Q: What does PBEsol+D3 give for MgGa2SSe3 (P1)?
A: The calculated energy gap is 2.05 eV.

Q: What does DFT-PBEsol give for orthorhombic V2Zr2CN3 (Cmmm)?
A: The calculated energy gap is 0.00 eV.

Q: What does v2-sregTM give for cubic AlCo2Mn (Fm-3m) (+0.8% biaxial strain in the (110) plane)?
A: The calculated energy gap is 0.00 eV.

Task: estimate the HSE06+D3(BJ) result for triclinic C32H34N2O2S2 (P-1) (remark: doubtful: the cell isn't fully relaxed).
Answer: calculated energy gap 1.33 eV

Q: What does GAM give for orthorhombic Co5Ta (Cmmm) (spins alternating (100) planes)?
A: The calculated energy gap is 0.00 eV.

Task: estimate the DFT-HSE06 result for trigonal AlIn5P4As2 (P3m1).
Answer: calculated energy gap 1.03 eV

Task: estimate the DFT (LDA) result for rhombohedral Pb2LiNaCl6 (R3).
Answer: calculated energy gap 3.63 eV

Q: What does DFT-PBEsol give for Sc8C2N2Se3S (C2/m) (-4.5% biaxial strain in the (001) plane)?
A: The calculated energy gap is 0.00 eV.

Task: estimate the DFT-HSE06 result for tetragonal InRh2Mn (P4/mmm) (+2% biaxial strain in the (001) plane, other dimensions held).
Answer: calculated energy gap 0.00 eV

Task: estimate the r2SCAN+D3(BJ) result for XeF2 (I4/mmm).
Answer: calculated energy gap 3.20 eV

Task: estimate the DFT-PBEsol result for tetragonal NiCoCeAs2 (P4/nmm) (-3.6% uniaxial strain along [110]).
Answer: calculated energy gap 0.00 eV

Task: estimate the mBEEF result for tetragonal CdKRbO2 (I4mm) (+1.5% biaxial strain in the (001) plane).
Answer: calculated energy gap 2.15 eV

Task: estimate the DFT (LDA) result for cubic LaP (Fm-3m) (on the lattice of AmP).
Answer: calculated energy gap 0.00 eV

Task: estimate the DFT-HSE06 result for cubic GaIrNbLi (F-43m).
Answer: calculated energy gap 1.03 eV

Task: estimate the DFT-PBEsol result for trigonal Cr2AsTe6 (P-31m) (on the lattice of Cr2SbTe6).
Answer: calculated energy gap 0.00 eV

Q: What does rVV10 give for monoclinic C6H3Cl2NO2 (P21/m) (at 2 GPa)?
A: The calculated energy gap is 1.78 eV.